Simulation summary

CaLaPd2P2 (C2/m)
functional: r²SCAN
lattice parameter a: 7.239 angstrom
cell length b: 4.169 angstrom
lattice constant c: 8.135 angstrom
crystallographic density Dx: 6.138 g/cm3
⟨dNN⟩: 2.649 angstrom
avg. distance from Ca to its 12 NNs: 3.136 angstrom